DFT results

Crystal	Space group	System	Functional	Remark	Result
sapphire (alumina)	-	pair made of interstitial O and Hf incorporated on the Al sublattice, charge +2, spin 1/2, about C1 symmetry, nucleus: O with 4 Al at 1.87 to 2.03 Å, 3.55 Å from the atom with the most spin	PBEsol on HSE06 geometries	-	isotropic hyperfine interaction with the oxygen-17 nucleus -3.57 MHz; anisotropic part b of the ¹⁷O hyperfine interaction (A∥ = a$_{iso}$ + 2b) -3.86 MHz; ¹⁷O nuclear quadrupole coupling e²Qq/h 2.16 MHz; site spin magnetisation (Voronoi-cell integration) 0.023 electrons
hydroxylated ($\bar{1}$11)-oriented monoclinic HfO$_2$ surface with 2.3 × 10¹⁴ terminal and 2.3 × 10¹⁴ bridging OH per cm²	-	band of the Hf-O stretch of O bonded to Hf and Mo (mixed with the skeletal bend at Mo bonded to four F and three O; symmetric Mo-F stretch of F bonded to Hf and Mo; one mode per cell) at the reacting site after the step O-MoF5* + H2O → O-MoF4(OH)* + HF (earlier: MoF6 binds at O-H and loses F as HF), cell area 1.3 nm²	GGA-PBEsol	not checked against measurements; other bonds also changed, which the equation doesn't show; the product may have lower forms; less sure, as it couples to atoms that were held; rough, from few k-points	absolute IR intensity A per cell (E ∥ surface, both directions summed) 170 km/mol
(111) face of bare iridium	-	ordered monolayer of the carboxylic acid C8H8O2 (R-COOH → RCOO* + ½ H2, R = benzyl), 4.49 × 10¹⁴ molecules/cm², 2 per cell	r2SCAN+rVV10 on rev-vdW-DF2 geometries	not checked against measurements	bare-surface work function Φ$_0$ 5.64 eV
diamond-cubic germanium	Fd$\bar{3}$m	substitutional Co dopant, neutral charge state, 1 unpaired electron, defect concentration 1 × 10²⁰ cm⁻³	r2SCAN + T-matrix and Boltzmann transport	this method missed its lab check; leaves out scattering by the defect's spin or reorientation	lattice thermal conductivity κ$_L$ at 200 K 46.4 W/m-K; lattice thermal conductivity κ$_L$ at 400 K 27.1 W/m-K; lattice thermal conductivity κ$_L$ at 600 K 19.4 W/m-K